Simulation summary

Calculations on the (0001) surface plane of VRh3 intermetallic (P6_3/mmc) (12.8 Å film) with r2SCAN+rVV10 yield a surface formation energy of 2.9 J/m².
Calculations on the (11-20) surface plane of La2RhSe (lanthanum rhodium selenide) (R-3m) (4.1 Å film) with hybrid DFT (HSE06) (remark: doubtful: it includes the strain energy of another functional's geometry) yield a surface formation energy of 0.8 J/m².
Calculations on the (100) surface plane of RbCa2Cl5 (rubidium calcium chloride) (Immm) (8.4 Å film) with PET-OMAD-S+D3(BJ) (machine-learned potential) yield a surface formation energy of 0.4 J/m².
Calculations on the (010) surface of Ag3InSn2 (Cmcm) (8.5 Å film) with DFT (PBEsol) yield a surface formation energy of 0.8 J/m².
With HISS, we obtain for the (11-20) surface plane of YMnC2 (yttrium manganese carbide) (P6_3/mmc) (5.0 Å film) (remark: doubtful: it includes the strain energy of another functional's geometry) a surface formation energy of 2.2 J/m².
Calculations on the (110) surface plane of CoCuAl2 intermetallic (Fm-3m) (6.1 Å film) with DFT (PBEsol) yield a surface formation energy of 1.6 J/m².
With hybrid DFT (HSE06), we obtain for the (11-20) surface plane of Ni3Au2CuSn6 intermetallic (P-31m) (3.5 Å film) (remark: doubtful: it includes the strain energy of another functional's geometry) a surface formation energy of 0.8 J/m².
With hybrid DFT (HSE06), we obtain for the (10-11) surface plane of Au4Zn intermetallic (R-3m) (10.0 Å film) (remark: doubtful: it includes the strain energy of another functional's geometry) a surface formation energy of 0.9 J/m².
Calculations on the (100) surface plane of HfIrGe (hafnium iridium germanide) (Pnma) (12.9 Å film) with HSEsol (remark: doubtful: it includes the strain energy of another functional's geometry) yield a surface formation energy of 2.2 J/m².
Calculations on the (101) surface plane of Nb5IrRh4 intermetallic (P4/mmm) (11.2 Å film) with r2SCAN+D3(BJ) yield a surface formation energy of 3.2 J/m².
With BEEF-vdW, we obtain for the (11-20) surface of ScS (P63/mmc) (5.4 Å film) (remark: doubtful: it includes the strain energy of another functional's geometry) a surface formation energy of 1.1 J/m².
With DFT (r2SCAN), we obtain for the (100) surface plane of Nb4W5 intermetallic (I4/mmm) (14.4 Å film) a surface formation energy of 3.8 J/m².
With hybrid DFT (HSE06), we obtain for the (100) surface of Ga2BN2P (Imm2) (8.0 Å film) a surface formation energy of 1.2 J/m².
With r2SCAN+D3(BJ), we obtain for the (100) surface of K2CdSnS4 (C2) (17.7 Å film) a surface formation energy of 0.4 J/m².
Calculations on the (010) surface plane of YScInN3 (yttrium scandium indium nitride) (Pmmn) (11.8 Å film) with hybrid DFT (HSE06) yield a surface formation energy of 1.0 J/m².
Calculations on the (010) surface of Ta3V2Mo3 (Immm) (6.7 Å film) with hybrid DFT (HSE06) (remark: doubtful: it includes the strain energy of another functional's geometry) yield a surface formation energy of 3.0 J/m².